Simulation summary

r2SCAN+SOC gives the (111) surface plane of cubic ThTl3 [Pm-3m] (8.2 Å film) a density of electronic states g(E) within roughly 0.2 eV on either side of the Fermi level of 0.771 states/eV per atom. DFT-PBE predicts that a Zr-for-Lu substitution (Zr_Lu) in B2 LuAu [Pm-3m] (25% Zr) has a lattice constant a of 3.509 Å, an average bond length at the dopant site (8 nearest neighbors) of 3.039 Å and an atomic volume change ΔΩ/Ω0 of -2.415 %. DFT-PBEsol gives the (001) surface plane of Si-II (4.6 Å film) a density of electronic states g(E) within roughly 0.2 eV on either side of the Fermi level of 0.424 states/eV per atom. PET-OMAD-S (machine-learned potential) gives monoclinic ordered In0.25Ga0.75As0.75Sb0.25 [Cm] a K0 of 55 GPa.